r2SCAN gives In2Al2As3Bi in Pm a bulk modulus B_0 of 58 GPa.
r2SCAN+SOC gives TaZn₂ in Fd3̄m, cubic (+0.5% uniaxial strain along [111]) a computed E_g of 0.0 eV.
PW91 gives CdSnSb₂ in P3m1, trigonal (+1% uniaxial strain along [0001]) a DOS within ~0.2 eV of E_F of 0.272 states/eV per atom.
HSEsol predicts that a nanosheet of SnGeF₈ (on the lattice of TiSnF8) has a computed lowest direct band-gap energy E_dir of 6.139 eV.
PBE+D3(BJ) predicts that W₂S₃Te in Imm2, orthorhombic (+1.6% biaxial strain in the (010) plane) has an energy relative to the unstrained structure of 7.330 meV/atom and a mean in-plane stress (negative in compression) of 3.794 GPa.
PET-OMat-S+D3(BJ) (machine-learned potential) predicts that Sc₄InGaN₆ in C2/m, monoclinic (-4.5% biaxial strain in the (001) plane) has an energy relative to the unstrained structure of 62.50 meV/atom and a mean in-plane stress (negative in compression) of -22.31 GPa.
PBEsol predicts that InGaN₂ in P6₃mc, hexagonal (at 4 GPa) has a lattice parameter a of 3.264 Å, a c of 10.60 Å, a crystal density of 7.218 g/cm^3, an average nearest-neighbour interatomic distance of 1.966 Å, a min. Ga–1NN distance of 1.872 Å and a largest Ga–ligand distance in the first coordination shell of 2.030 Å.
PBEsol gives HfZr₃O₈ in Pm, monoclinic (-2.4% biaxial strain in the (001) plane) a volume per atom of 11 Å³ per atom.
HSE06@PBE gives Ga₂AlP₂As in P3m1, trigonal a computed lowest direct band-gap energy E_dir of 1.972 eV.
r2SCAN predicts that BeTeO₄ in I4̄, tetragonal (+3.6% shear strain between [100] and [001]) has a computed E_g of 3.5 eV.
PBE+D3(BJ) predicts that Cd₂Ti₂P₃Cl₃ in C2/m, monoclinic has a formation energy of -0.7 eV/atom.
Vashishta (force field) predicts that zinc-blende indium phosphide in F4̄3m, cubic (+1% biaxial strain in the (001) plane) has an energy relative to the unstrained structure of 1.470 meV/atom and a mean in-plane stress (negative in compression) of 0.924 GPa.